## HgCa in Cmmm, indium incorporated on the mercury sublattice, doped at 1 in 16, biaxially strained by +1% in the (110) plane
vdW-DF-cx results
near-Fermi-level density of states (DOS, window half-width ≈ 0.4 eV): 0.589 states/eV per atom